First-principles data

At the PBEsol level, CdMg₄S₆Zn (space group #10) shows a transverse speed of sound in a polycrystal of 3.595 km/s and an elastic Debye temperature of 457.4 K.